When the Ga3CuAs2Se2(001) surface (space group P-4m2, No. 115) is calculated with HSE06, as a correction to r2SCAN+rVV10, the ionisation energy by HSE06 is 5.22 eV and the electron affinity by HSE06 at the most stable face is 4.18 eV.
When Zr3PbC (space group Pm-3m) is calculated with r2SCAN meta-GGA, the density is 8.48 g/cm³, the energy above competing phases is 176 meV/atom, the cohesive energy is 6.00 eV/atom and the states at Fermi level is 0.63 per eV per atom.
We ran r2SCAN meta-GGA on an isolated Ca solute atom in TaTi2C3 (space group Pnma, No. 62) and found that its heat of solution of Ca is 1.96 eV, its heat of solution of Ca at saturation is 2.43 eV and its change of volume by one atom of Ca is 7.5 Å³.
We ran r2SCAN+rVV10, against HSE06's band edges on interstitial copper (Cu_{i}) in AsS (arsenic(II) sulfide) (space group Pbcn, No. 60) and found that its defect's donor level, below the conduction-band bottom is 0.37 eV and its defect's deepest level, from the nearer band edge is 0.37 eV.
When BiSrO2Cl (space group Cmcm, No. 63) is calculated with r2SCAN+rVV10, the volume is 19.6 Å³ per atom.
When pyrochlore V2Er2O7 is calculated with r2SCAN meta-GGA, the shear modulus is 101 GPa and the Young's modulus is 262 GPa.
When the (001) surface of In3AsSe3 (space group Cm) is calculated with r2SCAN+rVV10 (remark: may be polar), the surface energy is 0.62 J/m².
We ran r2SCAN meta-GGA on a neutral N vacancy in Li3FeN2 (space group Ibam) and found that its change of the net moment by a vacancy is 1 μB.
We ran r2SCAN meta-GGA on AlCr8Ta3 (space group P3m1, No. 156) and found that its formation energy is 0.07 eV per atom.
We ran r2SCANh on Ir6Y17PrO36 (space group P1, No. 1) and found that its formation energy is -3.07 eV per atom.
We ran r2SCAN meta-GGA on Ti7Co16Ge8Bi (space group Fm-3m, No. 225) and found that its volume is 12.6 Å³ per atom.
When Mn17Fe13O40 (space group P-1) is calculated with r2SCAN+U, the volume is 11.1 Å³ per atom.
We ran r2SCAN meta-GGA on Be8RuGe3Si4P16 (space group I-4, No. 82) and found that its density is 3.05 g/cm³, its energy above competing phases is 60 meV/atom and its cohesive energy is 4.15 eV/atom.
We ran r2SCAN+U on the BaNi2As2O8(0001) surface (space group R-3, No. 148) and found that its ionization energy is 5.19 eV.
When the GaNb3Si(021) surface (space group Cmmm, No. 65) is calculated with r2SCAN meta-GGA, the surface energy is 2.46 J/m².
We ran r2SCAN+D4 on the As2Se6S(310) surface (space group C2/m, No. 12) and found that its surface energy is 0.28 J/m².
When the (100) surface of Cu2Ge3O8 (space group C2/m) is calculated with r2SCAN meta-GGA, the adsorption energy of whole H2 in r2SCAN is -0.15 eV.
When GaNi2Ba2 (space group R-3m, No. 166) is calculated with r2SCAN+rVV10 (remark: the magnetic order is undecided), the magnetic moment is 0.19 μB per atom.
When Al3InAs4 (space group P-43m, No. 215) is calculated with r2SCAN meta-GGA, the density is 4.26 g/cm³, the energy above competing phases is 11 meV/atom and the cohesive energy is 3.64 eV/atom.
When NdVO4 (space group I41/amd) is calculated with r2SCAN meta-GGA, the shear modulus is 43 GPa and the Young's modulus is 115 GPa.
We ran r2SCAN meta-GGA on a neutral missing iron atom (V_{Fe}) in IrFeMg (space group Imma, No. 74) and found that its change of the net moment by a vacancy is 3.61 μB.
When GaScZnO4 (space group R3m, No. 160) is calculated with r2SCAN+rVV10, the calculated band gap is 2.92 eV.
When YB (space group R-3m) is calculated with r2SCAN+rVV10, the barrier to sliding is 1.91 meV/Å² and the barrier to sliding, at the harder gap if there are two is 1.91 meV/Å².
We ran RPBE on a (0001)-oriented surface of Ti3Al (trititanium aluminide) (space group P6_3/mmc, No. 194) and found that its adsorption energy of O by RPBE is -3.29 eV.
When the In5Pt3Y2(021) surface (space group Cmc2_1, No. 36) is calculated with r2SCAN meta-GGA, the surface energy is 1.07 J/m².
We ran HSE06 hybrid DFT on VGa3O7 (space group R3m, No. 160) and found that its volume is 11.9 Å³ per atom.
When Ti2CaSrO6 (space group Cmcm, No. 63) is calculated with G0W0@r2SCAN (with r2SCAN's spin-orbit coupling added), the calculated least direct gap by G0W0 with spin-orbit coupling is 3.86 eV and the calculated excess of the least direct gap over the band gap by G0W0 with spin-orbit coupling is 0.00 eV.
When a dilute Tl solute in MnP-type PdSi (space group Pnma) is calculated with r2SCAN meta-GGA, the heat of solution of Tl on Si's site is 1.10 eV, the heat of solution of Tl on Si's site at saturation is 1.10 eV, the change of volume by one atom of Tl on Si's site is 10.2 Å³ and the binding energy of Tl on Si's site with a vacancy is 0.20 eV.
We ran r2SCAN meta-GGA on Sc4RuCu3 (space group P4/mmm) and found that its shear modulus is 47 GPa and its Young's modulus is 123 GPa.
We ran r2SCAN meta-GGA on Ga9Ru2Tm3 (space group Immm, No. 71) and found that its density is 9.22 g/cm³, its energy above competing phases is -6 meV/atom and its states at Fermi level is 0.28 per eV per atom.
When ZnCu2SiTe2S2 (space group C2, No. 5) (carriers: holes) is calculated with HSE06 with spin-orbit coupling where it matters, averaged at 300 K, over all directions, the mean hole mass in HSE06 is 0.54 mₑ.
We ran r2SCANh on Li16Tl15Zn16MnS32 (space group P1) (remark: the magnetic order is undecided) and found that its magnetic moment is 0.07 μB per atom.